DFT results

1. 2H-WS2, Cl–Mo complex (ClS–MoW), 2H polytype, at the measured lattice, charge +1, atom: S with 2 W at 2.39 Å and 1 Mo at 2.40 Å, 2.4 Å from the defect: r2SCAN ΔSCF (remark: such values missed their lab check, which had only other elements) S 2p core-level binding energy shift from the defect-free crystal 0.46 eV, initial-state S 2p binding-energy shift with respect to the pristine crystal 0.51 eV, final-state contribution to the S 2p core-level shift relative to the perfect crystal -0.05 eV
2. zincblende ZnS, S vacancy (VS), charge +2, atom: S with 4 Zn at 2.25 to 2.38 Å, 3.8 Å from the defect: HSE06 ΔSCF on r2SCAN geometries (remark: such values missed their lab check, which had only other elements) S 2p core-level binding energy shift from the defect-free crystal 0.90 eV